Simulation summary

[r2SCAN with half a core hole] amorphous Ga-Zn-O with Ga:Zn = 5:1, mean spectrum of 8 random O atoms, pristine, quenched model 2, 1 eV broadening, energies calibrated against the measured ZnO peak (remark: such values missed their lab check; a learned potential made the glass): O K-edge absorption onset at a cross section of 0.25 Mb = 532.80 eV, normalized first moment of the O K-edge XAS spectrum over 528–548 eV = 539.32 eV, position of the only O K-edge absorption peak = 537.6 eV